Compound & Case & Method & Remark & Binding energy (positive if bound) relative to interstitial H 6.7 Å into the Si0.5Ge0.5 (Fermi level at the VBM of Si0.5Ge0.5) [eV] \\
\hline
Si DB (Ge, O and Si back bonds) + H near the interface of HfO$_{2}$/SiO$_{2}$ with Si$_{0.5}$Ge$_{0.5}$(001) pseudomorphic to Si & d = 0.4 Å from interface 4 into Si$_{0.5}$Ge$_{0.5}$, lower Si$_{0.5}$Ge$_{0.5}$(001)/SiO$_{2}$ interface & HSE06 & one site in one model; a lower structure may be missing; includes a wider rearrangement of the stack; this method missed its lab check & 2.59 \\